Calculated properties

## LiMgH3 in R3c
HSE06 results
calculated band gap: 5.14 eV